Compound & Case & Theory & Remark & Configuration-coordinate difference ΔQ between the q = -2 and q = -3 equilibrium geometries [amu^½ Å] & Peak atomic displacement for the -2/-3 charge-state pair [Å] \\
\hline
beta-Si$_3$N$_4$ & $\mathrm{H_{i}}$–$\mathrm{C_{Si}}$ center, μ$_{tot}$(q = -2) = 1 μB, μ$_{tot}$(q = -3) = 0 μB, q = -2 in a metastable atomic configuration & DD-r2SCAN & one charge is never the lowest (negative U) & 4.39 & 0.50 \\